We ran optB86b-vdW on r²SCAN geometries on Rh diffusing by the vacancy mechanism in TaSi2 (P6_222, no. 180) (on Ta's site, paired with a vacancy of Ta) (remark: not checked against measurements) and found that its solute-vacancy binding energy (positive if they attract) is 0.24 eV.